DFT results

1. hydroxylated ZrO2(-111) in the monoclinic phase, with 4.5 bridging OH/nm², reaction O-H* + MoCl5 → O-MoCl4* + HCl at a full inhibitor layer of acetylacetone (enol) (bound by Hacac + OH* → C5H7O2* + H2O; 3.0 per nm²), less one molecule per cell,, 1.33 nm² of surface per supercell: optB88-vdW//r2SCAN+rVV10 (remark: not checked against measurements; the reference layer relaxed to a lower form) reaction energy from the separated reactants to the adsorbed products -1.39 eV, ΔE, separated reactants → separated products -1.46 eV
2. bare Ru(0001) substrate, ordered monolayer of the phosphonic acid C11H25O3P (R-PO(OH)2 → RPO3H* + ½ H2, R = undecyl), packing density 4.54 molecules/nm², 2 per supercell: BEEF-vdW on rev-vdW-DF2 geometries (remark: this kind of calculation missed its lab check; such changes were mostly too negative) change in work function after coating (Δφ) -2.38 eV
3. gas-phase dissociative ionization e⁻ + WCpH → WCp + H⁺ + 2 e⁻: ωB97M-V//ωB97X-D3(BJ) (remark: not checked against measurements; a ground state's spin is unsure; a structure keeps a stray imaginary mode) reaction threshold energy from thermochemistry at 0 K 17.08 eV
4. N(CH3)3(ads) → CH3N(CH2)CH3(ads) + H(ads) on Al-terminated γ-TiAl(110): optB88-vdW//rev-vdW-DF2 (remark: not checked against measurements) reaction energy with each species adsorbed separately 0.02 eV
5. Ru(tmm)(CO) adsorbed on Al-terminated RuAl(100), tmm: trimethylenemethane: rev-vdW-DF2 (remark: this method missed its lab check) formation energy w.r.t. Ru(s) + CH4(g) + H2O(g) + H2(g) 4.49 eV
6. a-SiO2 slab with 4.1 surface OH per nm², reaction [C4H9O3P]H* + Hf(MeCp)2Me(OMe) → [C4H9O3P]Hf(MeCp)2(OMe)* + CH4 (Hf(MeCp)2Me(OMe) = methoxo(methyl)bis(methylcyclopentadienyl)hafnium) at a full inhibitor layer of butylphosphonic acid (bound by BuPO3H2 + OH* → PC4H10O3* + H2O; 3.4 per nm²), 1.45 nm² of surface per supercell: r2SCAN+rVV10 (remark: one patch of a glass that a learned potential made; the slab has a lower form) transition-state Bader charge of the reacting H atom 0.66 e, transition-state Bader charge of the reacting O atom -1.46 e, transition-state Bader charge of the reacting Hf atom 2.36 e, transition-state Bader charge of the reacting C atom -0.48 e
7. 4H-silicon carbide, Au interstitial, total spin moment of 0 μB in the +1 charge state and 1 μB in the 0 charge state, with a metastable structure in the +1 charge state: HSE (remark: one charge is never the lowest (negative U); such barriers missed their lab check, and real ones can be far lower) nonradiative electron capture barrier in the Marcus approximation, charge state +1 before capture 0.07 eV, height of the crossing point above the initial-state minimum in the configuration coordinate diagram, hole capture at q = 0 1.63 eV, Marcus barrier height for hole trapping at the defect with charge 0 0.62 eV
8. fluorine-on-oxygen substitutional defect in amorphous indium-gallium-zinc oxide (In:Ga:Zn molar ratio of 2:1:1), site: O, original neighbors: Ga 1.86 Å, Ga 1.88 Å, Zn 2.10 Å, In 2.14 Å: r²SCAN (remark: a learned potential made the glass; not checked against measurements; one site in one model; in a larger cell the conduction band may take its electrons; includes a lasting rearrangement of the glass) transition level (−/+) below E_c -1.75 eV
9. CH2N/HfSi(210) (Si termination, lattice parameters b < c < a): rev-vdW-DF2 net Bader charge of the adsorbate -1.53 e, work function change upon adsorption at one adsorbate per 1.07 nm² 0.02 eV, maximum harmonic vibrational wavenumber of the adsorbate 3055 cm⁻¹
10. Si(100)-p(2×2) (clean, buckled dimers), band of the C-H stretch of CH3 bonded to N (one mode per cell) at the reacting site after the step Hf(NEtMe)4 → Hf(NEtMe)3* + NEtMe*, computational cell 1.2 nm² in area: GGA-PBEsol (remark: not checked against measurements; the product may have lower forms; rough, from few k-points) total in-plane IR intensity per cell (both components added) 29 km/mol
11. the gas-phase reaction [LuH3]2 → 2 LuH3: a collision-limit estimate on r2SCAN-D4//PBE0-D3(BJ) (remark: not checked against measurements) common logarithm of an upper bound on the high-pressure-limit rate constant in s⁻¹ at 200 °C -12.1, common logarithm of an upper bound on the high-pressure-limit rate constant in s⁻¹ at 300 °C -6.6, common logarithm of an upper bound on the high-pressure-limit rate constant in s⁻¹ at 400 °C -2.8
12. aqueous cleavage of the Si-O bond of Si(OSiH3)(OH)2-OSiH3 (a cluster model of SiO2) by water (helped by NH4⁺), associative attack at 1 molar etchant, with 3 more water molecules included explicitly: ωB97M-V/C-PCM//B3LYP-D4 (remark: this method missed its lab check) Gibbs energy ΔG of the post-reactive complex relative to the reactants at infinite separation (25 °C) 42.1 kJ/mol